Computed values

SnGeSi6O16 (space group #12)
functional: r2SCAN
remark: doubtful: it includes the strain energy of another functional's geometry
energy of mixing from GeSi3O8 and SnSi3O8 in the C2/m structure: 11.82 meV/atom